Computed values

ThFe4Al8 in I4/mmm by PBEsol => phonon-limited resistivity at 300 K 37 μΩ cm
CaAu4Cd2 in I4/mmm by r²SCAN => phonon-limited resistivity at 300 K 14 μΩ cm
nickel monosilicide (NiSi) in Pmmn by r²SCAN => phonon-limited resistivity at 300 K 10 μΩ cm; vs experimental value: NiSi (Pnma): resistivity = 14 μΩ cm
A-site-ordered perovskite BaLaCo2O6 in P4/mmm by PBEsol => phonon-limited resistivity at 300 K 39 μΩ cm